DFT results

Calculations on Al at the Si site near the SiO2-on-Al0.25Ga0.75N polar-face interfaces (2.4 Å into amorphous SiO2 from interface 1 (metal-polar Al0.25Ga0.75N(0001)/SiO2), site bonded to 4 O) with HSE06 (remark: one site in one model; this method missed its lab check) yield a vertical level above valence band of Al0.25Ga0.75N (charge 0 to -1) of 1.72 eV, a relaxation energy after the vertical transition (charge 0 to -1) of 1.45 eV and a mass-weighted displacement ΔQ between the charge states (0/-1) of 3.6 amu^½ Å.